First-principles data

formula	space group	case	method	remark	computed electronic band gap [eV]
Cu8U3ScSi8	I4mm	+4.5% (001) biaxial strain, out-of-plane dimension fixed	HSE06 hybrid DFT	-	0.00
Ni5Co7	Pmm2	ε = +3% along [001], all other strain components zero	HSE06 hybrid DFT	doubtful: the cell isn't fully relaxed	0.00